compound	case	functional	remark	Fermi level, counted upwards from the conduction band minimum, at which the ion takes two electrons and parts into a neutral O vacancy and a distant ion (charge +1) [eV]
substitutional F at the O site in low-density amorphous InGaZnO4 (ρ = 5.53 g/cm³)	O site, d(O–In) = 2.13, 2.16, 2.22, 2.34 Å in the pristine structure	DD-PBE0	a learned potential made the glass; not checked against measurements; one site in one model	-0.25